Computed values

formula & symmetry & case & method & Bader charge of Cr [e] & shortest Cr-Si distance [Å] & height of Cr above the outermost host atom [Å] & magnetic moment of Cr [μB] \\
\hline
CoSi2 & Fm-3m & cleavage through a sheet of Cr on Co sites in the (111) plane, fluorite-type structure, 2.05 Cr per nm² or 1 per 4 primitive cells of the plane, neutral cell, cut between atomic planes 1.53 Å apart, with Si outermost on both sides, with Cr on the relaxed surface after cleaving & r2SCAN & 0.49 & 2.426 & -0.32 & 2.64 \\